Calculated properties

[PBEsol] RbScTi2O6 [I-42m, no. 121], 5 GPa: mean electron effective mass = 1.26 m_e
[PBE] 3R-MoSSe [R3m, no. 160], -2% biaxial strain parallel to (0001): mean electron effective mass = 0.49 m_e
[PBEsol] Y3ScIn2N6 [Pmmm, no. 47]: mean electron effective mass = 0.10 m_e
[SCAN] Ga8SnGeO16 [P-1]: mean electron effective mass = 0.27 m_e
[PBE+D3(BJ)] Mo4S5Se3 [Pm, no. 6], +1.6% biaxial strain in (001), no Poisson relaxation (remark: doubtful): mean electron effective mass = 0.69 m_e
[mBJ] AlBiO4 [P3221, no. 154]: mean electron effective mass = 0.82 m_e
[mBJ] SrMgFeH6 [F-43m, no. 216]: mean electron effective mass = 1.44 m_e
[r²SCAN] GaAl3O6 [R3, no. 146]: mean electron effective mass = 0.40 m_e
[LAK] CdInAlO4 [R3m, no. 160], +1.5% biaxial strain in (0001), no Poisson relaxation: mean electron effective mass = 0.26 m_e
[PBEsol] Y3Si6N11 [P4bm, no. 100], +1.5% biaxial strain parallel to (001): mean electron effective mass = 1.37 m_e
[PBE] H2YGaO4 [Pm], -1% biaxial strain in the (001) plane: mean electron effective mass = 0.39 m_e
[GLLB-SC] Ca5As3H [P63/mcm, no. 193]: mean electron effective mass = 1.01 m_e
[revPBE] HfS2, sheet: mean electron effective mass = 0.41 m_e
[LDA] GeO2 [I-4m2, no. 119]: mean electron effective mass = 0.66 m_e
[PBE] WMoS4, sheet, uniaxial strain of +1.5% parallel to the shortest primitive vector: mean electron effective mass = 0.38 m_e
[PBEsol] W2MoO9 [Cmmm] (remark: doubtful: the gap is so narrow that the bands may be inverted): mean electron effective mass = 0.23 m_e